DFT results

[PBEsol on HSE06 geometries] gallium nitride (GaN), Ir(i) center, charge +2, spin 1/2, about Cs symmetry, nucleus: Ga with 4 N at 1.90 to 1.92 Å, 3.49 Å from the atom with the most spin (remark: this charge is never the stable one; the isotropic part lacks core polarization): isotropic hf interaction constant a of ⁶⁹Ga = 12.2 MHz, Ga-69 dipolar hyperfine constant A_dip (A∥ = A_iso + 2A_dip) = 5.60 MHz
[HSE06] monoclinic gallium oxide, Sb(Ga) center, charge +1, spin 1/2, on the Ga site with 6 O at a mean 2.00 Å, about Cs symmetry, nucleus: Ga with 4 O at 1.82 to 1.89 Å, 3.51 Å from the atom with the most spin, mean of 3 alike (remark: this charge is never the stable one; the isotropic part lacks core polarization): isotropic hf interaction constant a of ⁶⁹Ga = 26.5 MHz, Ga-69 dipolar hyperfine constant A_dip (A∥ = A_iso + 2A_dip) = 1.31 MHz